Computed values

Formula & Space group & Case & Method & Energy of substitution [eV] \\
\hline
MgCdZn2Te4 & Amm2, No. 38 & substitutional gallium impurity at the zinc site (Ga_Zn), 1 in 8 & DFT-r2SCAN & 1.2 \\